We ran HISS on BeZnSe2 [Pmn21] and found that its theoretical minimum direct energy gap is 3.719 eV.

We ran DFT (r2SCAN) on TaNbGe [Fmmm] (ε_[001] = -1%, uniaxial) and found that its first-shell Ta bond distance (max.) is 3.308 Å and its average transverse strain is 0.299 %.